Simulation summary

Formula	Space group	Method	E_form [eV per atom]
Be2Ta	P6/mmm, hexagonal	PET-MAD-S 1.6 (machine-learned potential)	-0.26